## WMo3S7Te [P3m1], +2% biaxial strain in the (0001) plane
PBE+D3(BJ) results
atomic volume: 18.7 A^3/atom

## Al1 Lu1 O6 Sc2 [P-6m2], pressure: 1.5 GPa
DFT-PBEsol results
atomic volume: 11.7 A^3/atom

## Co1 Fe1 Ni2 Si8 [Cm]
GFN1-xTB (tight binding) results
atomic volume: 14.3 A^3/atom

## Ca2 Cd1 Ge1 O5 [Pmm2]
DFT-PBE results
atomic volume: 20.4 A^3/atom